Simulation summary

(100)-oriented Nb6WPd surface (I4/mmm), 4.6 Å thin film; MACE-MPA-0 (machine-learned potential); surface energy σ 2.04 J m⁻²
(100)-oriented NaAlI4 surface (I-4), 14.3 Å thin film; HISS+SOC (remark: doubtful: it includes the strain energy of another functional's geometry); surface energy σ 0.02 J m⁻²
BaNiSn (P2_13); PET-OMat-S (machine-learned potential); formation energy -0.41 eV/atom
YSc3Zn8 (P3m1), point defect V_Zn^{0} (site 4 of 4), 36 atoms per supercell; HSE; DOS near E_F (about ±0.4 eV) 0.552 states/eV per atom